Computed values

Q: What does PET-OMat-S (machine-learned potential) give for cubic NbMn4Co in F-43m?
A: The shear modulus (Hill average) is 75.86 GPa, the Young's modulus (Hill average) is 204.0 GPa, the elastic constant C11 is 317.8 GPa, the elastic constant C12 is 169.5 GPa, the elastic constant C44 is 77.04 GPa and the Poisson's ratio (Hill average) is 0.345.